hafnon (HfSiO<sub>4</sub>), (100) face / DFT (r2SCAN) / ionization potential 7.79 eV
Cmcm Ta3N5(110) on Pcca BiGaO3(001) / r2SCAN+rVV10 / work of separation 1.58 J/m² / shortest distance across 1.94 Å / interface dipole -0.257 eV
Sb<sub>2</sub>Te<sub>2</sub>Se/MoTeS vdW heterojunction / HSE06 with r2SCAN's spin-orbit shift / calculated lower sheet's gap 1.49 eV / calculated upper sheet's gap 0.762 eV
Pm-3m NiAl(110) grown on R-3m SrSn<sub>2</sub>As<sub>2</sub>(0001) / r2SCAN+rVV10 / work of separation 1.14 J/m² / shortest distance across 2.54 Å / contact potential 1.14 eV
CoZn<sub>3</sub> [No. 194] / DFT (r2SCAN) / bulk modulus 118 GPa
Fd-3m ZnAl<sub>2</sub>O<sub>4</sub>(110) grown on F-43m GaN(110) / r2SCAN+rVV10 / work of separation 1.84 J/m² / shortest distance across 1.85 Å / interface dipole -0.357 eV
chalcopyrite MgSiAs<sub>2</sub> [No. 122] / hybrid DFT (HSE06) / assured density-of-states mass of the holes in HSE06 0.36 mₑ
Cmcm ScSi(010) grown on P4<sub>2</sub>/mbc PdSe(100) / r2SCAN+rVV10 / shortest distance across 2.32 Å / interface dipole -2.73 eV
P3121 BaZnO2(01-12) on I-42d CuGaSe2(101) / r2SCAN+rVV10 / work of separation 1.26 J/m² / shortest distance across 1.83 Å / interface dipole -1.78 eV
I4/mmm KrF2(101) on Pca21 HfO2(100) / r2SCAN+rVV10 with HSE06 band edges / valence offset (film less substrate) -2.16 eV / conduction offset (film less substrate) -3.55 eV
SrMoO<sub>4</sub>(112)–Rh(111) interface / r2SCAN+rVV10 with HSE06 band edges / electron barrier 1.31 eV
P6/mmm ThNi2(10-10) on Pmmn RuB2(110) / r2SCAN+rVV10 / shortest distance across 1.93 Å
P-3m1 Ba<sub>3</sub>MgNb<sub>2</sub>O<sub>9</sub>(01-11) on top of P4<sub>2</sub>/ncm AuBr(001) / r2SCAN+rVV10 with HSE06 band edges / valence offset (film less substrate) -0.429 eV / conduction offset (film less substrate) 1.33 eV
R-3m TlBiTe<sub>2</sub>(0001) on top of R-3m CaGa<sub>2</sub>As<sub>2</sub>(10-14) / r2SCAN+rVV10 with HSE06 band edges / valence offset (film less substrate) -1.29 eV / conduction offset (film less substrate) -1.49 eV
Al<sub>0.875</sub>Ga<sub>0.125</sub>N/Al<sub>0.625</sub>Ga<sub>0.375</sub>N heterojunction, coherently strained to (0001)-oriented GaN / HSE06+SOC (remark: this method failed a lab check: barrier for holes) / hole barrier from the first layer into the second -0.125 eV
F-43m CdS(110) on top of C2/c Al<sub>2</sub>Ge<sub>2</sub>O<sub>7</sub>(110) / r2SCAN+rVV10 with HSE06 band edges / valence offset (film less substrate) 1.70 eV / conduction offset (film less substrate) -1.85 eV
Im-3m Na(100) grown on P4/nmm NdOCl(001) / r2SCAN+rVV10 / shortest distance across 2.87 Å / interface dipole -0.0254 eV
Fm-3m Au(100) grown on Fm-3m LaSb(100) / r2SCAN+rVV10 / work of separation 1.83 J/m² / shortest distance across 2.80 Å / contact potential 1.21 eV
P-1 Ca<sub>2</sub>V<sub>2</sub>O<sub>7</sub>(100) with a Pm-3n Mo<sub>3</sub>Ga(100) overlayer / r2SCAN+rVV10 with HSE06 band edges (remark: this method failed a lab check: a barrier's change between two metals on one substrate) / electron barrier 0.834 eV / hole barrier 3.68 eV
Fm-3m Ir(100) grown on Fm-3m Cu(100), fit 2 / r2SCAN+rVV10 / work of separation 4.41 J/m² / shortest distance across 2.41 Å / contact potential 1.17 eV
P6<sub>3</sub>/mmc NiAs(10-11) grown on Pnma LaAsTe(101) / r2SCAN+rVV10 / shortest distance across 2.39 Å / interface dipole 0.967 eV
Pmc2<sub>1</sub> AlGaN<sub>2</sub>(010) [wurtzite (10-10)] with a P6<sub>3</sub>/mmc Ru<sub>2</sub>B<sub>3</sub>(10-12) overlayer / r2SCAN+rVV10 with HSE06 band edges (remark: this method failed a lab check: a barrier's change between two metals on one substrate) / electron barrier 1.90 eV / hole barrier 2.49 eV
Fd-3m ZnCr2O4(110) on F-43m AlAs(110) / r2SCAN+rVV10 with HSE06 band edges / valence offset (film less substrate) -1.70 eV / conduction offset (film less substrate) 0.579 eV
MoTeSe/GaTe vdW heterojunction / HSE06 with r2SCAN's spin-orbit shift / calculated lower sheet's gap 2.11 eV / calculated upper sheet's gap 1.59 eV